formula  space group  functional  Drude plasma frequency [eV]  RMS Fermi velocity [×10⁵ m/s]  figure of merit ρ0λ [×10⁻¹⁶ Ω m²]  plasma frequency along the direction where it is lowest [eV]  largest principal plasma frequency [eV]  ρ × λ (best axis) [×10⁻¹⁶ Ω m²]
ZnHf2N  R-3m  DFT (r2SCAN)  4.27  5.76  16.0  3.63  4.55  14.0